DFT results

According to r²SCAN with HSE06 band edges, Zn on Li's site in LiCuCO3 [P21/c] (in the growth that favours it most) has a formation energy with Fermi level at valence band top (charge +1) of 0.43 eV, a formation energy with Fermi level at valence band top (charge 0) of 2.95 eV, a formation energy with Fermi level at valence band top (charge -1) of 4.69 eV, a formation energy with Fermi level at valence band top (charge -2) of 7.54 eV and a formation energy with Fermi level at valence band top (charge -3) of 9.98 eV.

At the r²SCAN with HSE06 band edges level, interstitial Be in RbZnBe3F9 [P-6c2] (in the growth that favours it most) (remark: further charges may be stable) shows a formation energy with Fermi level at valence band top (charge +2) of -7.13 eV, a formation energy with Fermi level at valence band top (charge +1) of -1.48 eV and a formation energy with Fermi level at valence band top (charge 0) of 7.13 eV.

At the r²SCAN+rVV10 with HSE06 band edges level, Cl on S's site in AsSF [P21/m] (in the growth that favours it most) shows a formation energy with Fermi level at valence band top (charge +1) of -0.02 eV, a formation energy with Fermi level at valence band top (charge 0) of 1.24 eV and a formation energy with Fermi level at valence band top (charge -1) of 3.39 eV.

At the r²SCAN+rVV10 with HSE06 band edges level, an indium substitutional on cadmium in orthorhombic HgCd3Se4 [Pmn2_1, No. 31] (Wyckoff site 4b, x = 0.25, y = 0.67, z = 0.0, growth conditions minimizing the defect formation energy) shows a formation energy with Fermi level at valence band top (charge +1) of -0.97 eV and a formation energy with Fermi level at valence band top (charge 0) of 0.16 eV.